Calculated properties

(10-11)-oriented Nd3Th4N7 surface (R3, #146)
functional: GGA-PBEsol
surface energy: 1.58 J/m2

Lu10Bi2Pt2Sn7Ge3O42 (P-3m1)
functional: r²SCAN
bulk modulus: 198 GPa

ordered InAs0.25P0.75 (P-43m, #215)
functional: r²SCAN+rVV10
lattice thermal conductivity in its best direction at 300 K by the Boltzmann equation in r2SCAN: 41.22 W/(m K)

Mg2HgS3 (Fdd2)
functional: AMSET without the carriers' screening of phonons (r²SCAN's bands fitted to HSE06's, with spin-orbit coupling)
share of polar phonons in the pure crystal's scattering of holes at 900 K: 95 %
ratio of the best axis's peak power factor with holes at 900 K by AMSET to the worst axis's at that doping: 2.1
peak power factor with holes at 900 K by AMSET along the best axis: 4.3 μW/(cm K²)
conductivity with 10¹⁹ holes per cm³ at 900 K by AMSET: 1 S/cm
mobility with 10¹⁹ holes per cm³ at 900 K by AMSET: 1 cm²/(V s)

Ca2Nb2O6F (I4122, #98)
functional: r²SCAN
formation energy: -3.22 eV/atom

Li2Zn2InGaP4 (Pmm2, #25), temperature: 300
functional: Boltzmann equation in r²SCAN
mean lattice thermal conductivity in r2SCAN at 300 K: 10.7 W/(m K)
lattice thermal conductivity in its worst direction at 300 K by the Boltzmann equation in r2SCAN: 8.40 W/(m K)
ratio of the best direction's lattice thermal conductivity to the worst's at 300 K by the Boltzmann equation in r2SCAN: 1.44
mean width of the phonons, as a share of their frequency, at 300 K by the Boltzmann equation in r2SCAN: 1.84 %
share of the lattice thermal conductivity that is tunnelling between modes at 300 K by the Boltzmann equation in r2SCAN: 1.29 %

Ni2Be (Pnma)
functional: r²SCAN, harmonic
lowest optical phonon at Γ (negative if imaginary) by r2SCAN: 120 cm⁻¹
highest phonon at Γ without the LO shift by r2SCAN: 515 cm⁻¹
lowest phonon among the waves that double the cell (negative if imaginary) by r2SCAN: 64 cm⁻¹
most imaginary phonon (negative, or 0 if there is none) by r2SCAN: 0 cm⁻¹
top of the phonon spectrum by r2SCAN: 515 cm⁻¹
mean phonon frequency by r2SCAN: 291 cm⁻¹

Ag2MgGeTe4 (I-42m, #121), temperature: 300
functional: Boltzmann equation in r²SCAN+rVV10
mean lattice thermal conductivity at 300 K by the Boltzmann equation in r2SCAN: 0.90 W/(m K)
lattice thermal conductivity in its worst direction at 300 K by the Boltzmann equation in r2SCAN: 0.68 W/(m K)
ratio of the best direction's lattice thermal conductivity to the worst's at 300 K by the Boltzmann equation in r2SCAN: 1.47
mean width of the phonons, as a share of their frequency, at 300 K by the Boltzmann equation in r2SCAN: 4.79 %
share of the lattice thermal conductivity that is tunnelling between modes at 300 K by the Boltzmann equation in r2SCAN: 11.94 %

WOI4 (I4/m), (210) surface
functional: r²SCAN
work function: 5.68 eV

HgZnAs4 (P41), temperature: 600, bands: hse06, carriers: electrons, doping: 19
functional: AMSET without the carriers' screening of phonons (r²SCAN's bands fitted to HSE06's, with spin-orbit coupling)
share of polar phonons in the pure crystal's scattering of electrons at 600 K: 93 %
rate at which polar phonons scatter electrons in the pure crystal at 600 K: 20.8 per ps
Seebeck coefficient with 10¹⁹ electrons per cm³ at 600 K by AMSET: -188 μV/K

Ni3InGa2 (P6/mmm, #191), compare: mixture
functional: PBEsol against the same mixture
energy in PBEsol above the mixture of its competing phases: 6 meV per atom

CaMg3(CO3)4 (R32, #155)
functional: r²SCAN
shear modulus: 47 GPa
Young's modulus: 124 GPa